Computed values

[r2SCAN] ZrOs on ZnO(0001): interface energy per unit area = -1.03 J/m^2